compound	case	functional	calculated E_gap [eV]
CuAuBa2	(11-20) slab, ≈9-Å-thick layer	N12-SX	0.00